antimony-doped tetragonal Hf0.5Zr0.5O2 (space group P42/nmc) with Sb on 18.8% of its cation sites and compensating vacancies on 4.69% of its O sites, cell and ions relaxed to zero stress, single Hf13Zr13Sb6O61 SQS cell / DFT (LDA) (remark: the same calculation in r2SCAN+rVV10 missed its lab check; the tetragonal cell is distorted, and is tetragonal only on average) / energy relative to the polar Pca21 phase: -21.3 meV per formula unit
Ti-doped tetragonal Hf0.5Zr0.5O2 (P42/nmc) with 18.8% of the cation sites substituted, cell and ions relaxed to zero stress, single Hf13Zr13Ti6O64 SQS cell / HSE06 on r2SCAN+rVV10 geometries (remark: the same calculation in r2SCAN+rVV10 missed its lab check; the tetragonal cell is distorted, and is tetragonal only on average) / energy relative to the polar Pca21 phase: -1.1 meV per formula unit
antipolar orthorhombic ZrO2 (Pbca) with 12.5 cat.% Y, 6.25 cat.% Ti and charge-compensating oxygen vacancies (3.12% of O sites), cell and ions relaxed to zero stress, single Zr26Y4Ti2O62 SQS cell / DFT-r2SCAN (remark: not checked against measurements; the polar phase is strongly distorted) / energy relative to the polar Pca21 phase: -2.5 meV per formula unit
antipolar Pbca phase of Hf0.5Zr0.5O2 with 3.12% cation-site Gd and 1.56% anion-site F substitution, cell and ions relaxed to zero stress, single Zr16Hf15GdO63F SQS cell / HSE06 on r2SCAN+rVV10 geometries (remark: not checked against measurements) / energy relative to the polar Pca21 phase: -8.6 meV per formula unit